r2SCAN+rVV10 gives tetragonal ZrO2 (P42/nmc) (coherent with the (001) plane of the polar phase at 0% biaxial strain, in its own most stable orientation) a mean Born effective charge of Zr of 5.43 e and a mean Born effective charge of O of -2.72 e.

r2SCAN+rVV10 gives a rearranged form of bare C54-TiSi2(001), after adsorbing 3.8 H per nm² (surface area of 1.57 nm² per cell) a number of broken back bonds in the cell of 0.0.

r2SCAN+rVV10 predicts that the reaction O-H* + Hf(NEtMe)4 → O-Hf(NEtMe)3* + HNEtMe (Hf(NEtMe)4 = tetrakis(ethylmethylamido)hafnium) on Cu2O(100) with 5.6 bridging OH/nm² (model of native copper oxide) (A = 1.43 nm² per cell) (remark: not checked against measurements) has a reaction energy (from the separated reactants to the adsorbed products) of -2.50 eV, a reaction energy (from the separated reactants to the separated products) of -1.85 eV and a desorption energy of the gaseous product of 0.65 eV.

PBEsol (partly with r2SCAN force constants) + T-matrix and Boltzmann transport gives Bi_Si in diamond cubic Si (defect charge +1, carrier-phonon scattering not included) (remark: the same calculation in r2SCAN missed its lab check on dopants that give free carriers; from a small supercell, whose images affect the defect strongly) a lattice thermal conductivity at 300 K (1e17 defects/cm³) of 129 W/(m K), a lattice thermal conductivity at 300 K (1e18 defects/cm³) of 120 W/(m K), a lattice thermal conductivity at 300 K (1e19 defects/cm³) of 96.1 W/(m K) and a lattice thermal conductivity at 300 K (1e20 defects/cm³) of 50.5 W/(m K).

HSE06 gives O on B's site beside Cl on N's site in free-standing monolayer h-BN (remark: the same atoms are lower as another defect; such sites, shapes and spins missed their lab check) a net spin moment (charge +1) of 0.0 μB, a distance from the O atom to its nearest neighbour, N (charge +1) of 1.43 Å, a Bader charge of the O atom (charge +1) of -0.41 e, a distance from the Cl atom to its nearest neighbour, B (charge +1) of 1.89 Å, a Bader charge of the Cl atom (charge +1) of -0.68 e and a net spin moment (charge 0) of 1 μB.

ωB97M-V/SMD//B3LYP-D4 predicts that the aqueous cleavage of the Si-C bond of Si(OH)3-CH2NH2 (a cluster model of a low-k film, as made or after a plasma) by F⁻ (3 extra explicit H2O, [etchant] = 1 M, associative pathway) (remark: this method missed its lab check; the change with temperature is unreliable) has a Gibbs energy barrier at 80 °C (largest rise from the reactants or any minimum reached first) of 123.0 kJ/mol and a log10 of the Eyring rate per bond in s⁻¹ (80 °C, 1 mol/L of etchant) of -5.3.

PBEsol ΔSCF on r2SCAN+rVV10 geometries predicts that a Si atom (bonded to N and 3 C) of intact adsorbed SiMe3(NMe2) on bare (0001) surface of α-Al2O3 (0.73 nm⁻² coverage) (remark: its lab check passed, but had no case like this) has a core-level Si 2p3/2 binding energy (from the vacuum level of the adsorbate-free surface, calibrated to one measured line) of 106.17 eV.

RPBE on rescaled r2SCAN geometries (VASP) gives Bi on Ag's site at the intrinsic stacking fault on (111) in Ag (Fm-3m) (relative to its site in the bulk) (remark: not checked against measurements) a site energy (1.2 Å from the fault's middle, in hexagonal stacking) of -0.030 eV and a site energy (3.6 Å from the fault's middle, in cubic stacking) of -0.009 eV.

PBE0-D3(BJ) gives the gas-phase reaction Ti(NMe2)3(SMe) → Ti(NMe2)3 + SMe (remark: not checked against measurements) a bond dissociation enthalpy at 298 K of 321.5 kJ/mol and a reaction entropy at 298 K and 1 bar of 165 J/(mol K).

r2SCAN gives slip by 1/6[11-2] on (111) in C (Fd-3m) (in the glide set, with 10×10²⁰ free electrons per cm³) a slip vector length of 1.453 Å.

r2SCAN with spin–orbit coupling predicts that the Zr-Cu-Sn compound Zr5CuSn3 (#193) (r2SCAN-relaxed structure) has a ballistic conductance per area (across the (0001) plane) of 0.528 ×10¹⁵ S/m², a ballistic conductance per area (across the (10-10) plane) of 0.238 ×10¹⁵ S/m², a ballistic conductance per area (across the (11-20) plane) of 0.238 ×10¹⁵ S/m² and a ballistic conductance per area (across the (10-11) plane) of 0.451 ×10¹⁵ S/m².

HSE06 on r2SCAN geometries predicts that an O atom (bonded to 1 In and 2 Ga at 1.86 to 2.09 Å) in In-Ga-Zn oxide (amorphous, 5:1:3 metal atomic ratio) (melt-quench model no. 4, without defects) (remark: such values missed their lab check; a learned potential made the glass) has a quadrupole coupling C_Q of ¹⁷O of 6.68 MHz.

RPBE ΔSCF on r2SCAN+rVV10 geometries predicts that a Cl atom (bonded to Mo) of intact adsorbed MoCl5 on TiN(100) (clean surface) (0.86 nm⁻² coverage) (remark: not checked against measurements; may be in another magnetic state; a charge-transfer final state, so the main line may lie higher) has a core-level Cl 2p3/2 binding-energy shift (relative to Cl bonded to H in gaseous HCl, after adding the adsorbate-free surface's work function) of -7.48 eV.

PBE0-D3(BJ) gives the gas-phase reaction Zr(NCO)(NMe2)3 → Zr(NMe2)3 + NCO a Zr-N distance to the leaving ligand in the reactant of 2.102 Å, a total Wiberg-Mayer bond order to the leaving ligand of 0.68, a relaxed force constant of the bond that breaks of 235 N/m, a Bader charge on the leaving ligand in the reactant of -0.76 e and an electronic dissociation energy to unrelaxed fragments of 548 kJ/mol.

transition-state theory on r2SCAN+rVV10 predicts that the reaction O-H* + Ta(NMe2)5 → O-Ta(NMe2)4* + HNMe2 (Ta(NMe2)5 = pentakis(dimethylamido)tantalum) on amorphous HfO2 with 6.7×10¹⁴ OH/cm² (at a gas pressure of 10 Pa, in a 1.19 nm² simulation cell) (remark: this method missed its lab check on sticking probabilities; a lower, reacted state exists; an upper limit; no saddle was found; one patch of a glass that a learned potential made) has a log10 of the net rate per site in s⁻¹, ignoring competing reactions (150 °C) of 4.1, a log10 of the net rate per site in s⁻¹, ignoring competing reactions (250 °C) of 4.1, a log10 of the net rate per site in s⁻¹, ignoring competing reactions (350 °C) of 4.0 and a log10 of the net rate per site in s⁻¹, ignoring competing reactions (450 °C) of 4.0.

scalar-relativistic LDA predicts that a pair of neutral Cr and Pt atoms in vacuum (lowest potential curve found, separated-atom asymptote set to zero) (remark: not checked against measurements) has an interaction energy (0.3 Å apart) of 10319.0 eV, an interaction energy (0.35 Å apart) of 6863.2 eV, an interaction energy (0.4 Å apart) of 4665.0 eV, an interaction energy (0.45 Å apart) of 3266.1 eV, an interaction energy (0.5 Å apart) of 2352.4 eV and an interaction energy (0.6 Å apart) of 1284.9 eV.

scalar-relativistic r2SCAN gives a pair of neutral F and Ru atoms in vacuum (lowest-energy state found, zero impact parameter, as a function of c.m. collision energy) (remark: not checked against measurements) a distance of closest approach (at 1000 eV) of 0.4612 Å and a distance of closest approach (at 3000 eV) of 0.3014 Å.

detailed balance with unit sticking on optB88-vdW//rev-vdW-DF2 gives adsorbed CH3NCCH2 on the Si-terminated (011) surface of MnP-type RhSi (axis convention b < a < c) (remark: the same calculation in rev-vdW-DF2 missed its lab check on binding energies) a log10 of the desorption rate constant in s⁻¹ (200 °C) of -3.5, a log10 of the desorption rate constant in s⁻¹ (300 °C) of 0.4 and a log10 of the desorption rate constant in s⁻¹ (400 °C) of 3.1.

r2SCAN gives an additional molybdenum atom in the amorphous Ta2O5 matrix (q = +3 e, Fermi level in mid-gap, arithmetic mean over the global-minimum sites of the cells) (remark: not checked against measurements; a learned potential made the glass) a solution energy (against bulk Mo) of -0.89 eV and a solution energy (against a free Mo atom) of -6.50 eV.

ωB97M-V/SMD//B3LYP-D4 predicts that the aqueous cleavage of the Si-Ge bond of Si(OSiH3)2(GeH3)-GeH3 (a cluster model of SiGe under its native oxide) by water (direct pathway with no adduct intermediate, in pure water, 3 extra water molecules treated explicitly) (remark: this method missed its lab check; in ωB97M-V/SMD it lies below a neighboring minimum, so is no barrier from that side) has a Gibbs energy of the second transition state relative to the separated reactants (H transfer, 25 °C) of 44.7 kJ/mol.

r2SCAN gives an In atom (neighbours O at 2.11, 2.16, 2.18, 2.23, 2.31 and 2.36 Å; nearest metal Zn at 2.95 Å; 4.38 Å from the defect) at an O vacancy (charge +1; the missing O was bonded to 1 In, 1 Ga and 1 Zn; nearest metals Ga at 1.8 Å, Zn at 2.1 Å, In at 2.4 Å, Zn at 3.3 Å and Zn at 3.8 Å) in In-Ga-Zn oxide (amorphous, 5:1:6 metal atomic ratio) (remark: a learned potential made the glass; it may ionize in a larger cell; this form is never the stable one in HSE06) a net s spin on the atom (in its PAW sphere) of 0.002 electrons, a net p spin on the atom (in its PAW sphere) of 0.001 electrons and a net d spin on the atom (in its PAW sphere) of 0.000 electrons.

r2SCAN + a Boltzmann size-effect model predicts that NaTl-type LiZn (J ∥ [10-1] on (111), single crystal, Fuchs-Sondheimer-type diffuse surfaces with p = 0) (remark: not checked against measurements; its bulk resistivity comes from a calculation that missed its lab check) has a thin-film resistivity at 295 K (5 nm thick) of 15.8 μΩ cm, a thin-film resistivity at 295 K (10 nm thick) of 11.5 μΩ cm and a thin-film resistivity at 295 K (20 nm thick) of 9.28 μΩ cm.

r2SCAN+rVV10 predicts that the reaction [S]* + Hf(NMe2)4 → NMe2* + [S]Hf(NMe2)3* (Hf(NMe2)4 = tetrakis(dimethylamido)hafnium) at a full inhibitor layer of benzenethiol (bound by PhSH → C6H5* + S* + ½ H2; 2.0 per nm²) on clean W(110) (A = 1.48 nm² per cell) (remark: not checked against measurements) has a reaction energy (from the separated reactants to the adsorbed products) of -0.51 eV and a reaction energy (from the separated reactants to the separated products) of 3.24 eV.

transition-state theory on HSE06-D3(BJ)//r2SCAN+rVV10 gives the reaction O-H* + Ru(tmm)(CO)3 → O-Ru(CO)3(tmm·H)* (Ru(tmm)(CO)3 = tricarbonyl(trimethylenemethane)ruthenium) at a full inhibitor layer of aniline (bound by aniline + OH* → C6H6N* + H2O; 2.7 per nm²), less one molecule per cell, on amorphous TiO2 with 4.1×10¹⁴ OH/cm² (at a gas pressure of 10 Pa, in a 1.46 nm² simulation cell) (remark: not checked against measurements; an unconfirmed saddle; one patch of a glass that a learned potential made; with estimated vibrations) a Arrhenius activation energy of the reaction from the adsorbed state (250 °C) of 0.95 eV, a log10 of the rate constant of the reaction from the adsorbed state in s⁻¹ (250 °C) of 3.7, a log10 of the reverse rate constant in s⁻¹ (250 °C) of 3.2 and a log10 of the forward rate per site in s⁻¹, ignoring the reverse reaction (250 °C) of -2.7.

r2SCAN gives H interstitial in 4:2:3 (In:Ga:Zn) amorphous In-Ga-Zn oxide (168-atom cell, configuration 3, Fermi energy at the conduction band edge, ½H2 reference) (remark: a learned potential made the glass; not checked against measurements; includes a lasting rearrangement of the glass) a formation energy at the most stable site (charge -1, as a hydroxyl beside two trapped electrons) of -0.42 eV.

r2SCAN-D4//ωB97X-D3(BJ) predicts that the gas-phase dissociative electron attachment e⁻ + Mo(CO)2(PMe3) → Mo(CO)(PMe3)⁻ + CO (remark: not checked against measurements; a ground state's spin is unsure) has a thermochemical threshold energy at 0 K of 2.21 eV.

HSE06 predicts that Cr_Si in α-quartz SiO2 (#154) (charge +1, spin 1/2, about C2 symmetry, nucleus: O with 2 Si at 1.60 to 1.62 Å, 3.54 Å from the atom with the most spin, mean of 2 alike) has a principal ¹⁷O hyperfine value (smallest in size) of -0.86 MHz, a principal ¹⁷O hyperfine value (middle in size) of -0.93 MHz, a principal ¹⁷O hyperfine value (largest in size) of -2.35 MHz and a core-polarization part of the isotropic ¹⁷O hyperfine coupling of 0.15 MHz.

r2SCAN+rVV10 predicts that a W atom (bonded to 6 F, and to O of the surface) of intact adsorbed WF6 on p(2×1)-O/Mo(110) (0.5 ML, threefold hollow) (0.89 nm⁻² coverage) has a shortest bond length W-F of 1.84 Å, a longest bond length W-F of 2.08 Å, a bond length W-O (to the surface) of 1.97 Å and a height above the adsorbate-free surface's top heavy atom of 2.0 Å.

PBEsol predicts that random substitution of aluminum by nickel in Ni-Al compound Ni2Al3 (#164) (concentration 10% on the aluminum sublattice, 6.0 per 100 sites overall) has a density of states at the Fermi level of 0.43 states/(eV atom).

r2SCAN+rVV10 gives the reaction Si-H + H2S → Si-SH + H2 of one molecule with one Si-H bond in hydrogenated amorphous silicon carbonitride (SiCN:H) with 39% H (modelled as Si36N22C28H54) (at one 1.49 Å bond picked for a low transition state, with the attacked Si bonded to 1 H, 2 N and 1 C, and the leaving H to 1 Si) (remark: not checked against measurements; the glass is a bond-switching model) an energy of the molecule beside the bond before it reacts (relative to the free gas and the empty glass) of -0.49 eV.

PBEsol gives Si at the Σ11 (113) symmetric tilt boundary about [1-10] in fcc Al (with 1.08 solute atoms per square nanometre) (remark: the same calculation in r2SCAN missed its lab check) a segregation energy from its most stable site in bulk Al (negative if bound) (most stable site) of -0.10 eV.

PBEsol (partly with r2SCAN force constants) + T-matrix and Boltzmann transport gives O_N in wurtzite GaN (q = +1, n_def = 1 × 10²⁰ cm⁻³, no scattering by free carriers) (remark: the same calculation in r2SCAN missed its lab check on dopants that give free carriers; the defect's scattering is probably a little low) a mean phonon-defect scattering rate (1 THz) of 0.0052 ns⁻¹, a mean phonon-defect scattering rate (1.5 THz) of 0.030 ns⁻¹, a mean phonon-defect scattering rate (2 THz) of 0.11 ns⁻¹, a mean phonon-defect scattering rate (3 THz) of 1.0 ns⁻¹, a mean phonon-defect scattering rate (4 THz) of 12 ns⁻¹ and a mean phonon-defect scattering rate (6 THz) of 16 ns⁻¹.